Computed values

Nb₃B₄ in Immm, orthorhombic, (100) plane strained biaxially by -0.8% by GGA-PBEsol => density of states within about 0.2 eV of the Fermi level 0.286 states/eV per atom, energy relative to the unstrained cell 2.629 meV/atom, mean in-plane stress, positive in tension -5.263 GPa
Lu₂Ru₃Pt in R3̄m, rhombohedral, at the lattice parameters of La₂Ru₃Pt by r²SCAN => density of states within about 0.2 eV of the Fermi level 0.734 states/eV per atom
TiTa₂Ru₃ in P4/mmm, tetragonal by LDA => density of states within about 0.2 eV of the Fermi level 0.922 states/eV per atom
Hf4PtPd in P4/mmm, -2.4% uniaxial strain along [001] by r²SCAN => density of states within about 0.2 eV of the Fermi level 0.500 states/eV per atom, energy relative to the unstrained cell 3.379 meV/atom, uniaxial stress, positive in tension -2.418 GPa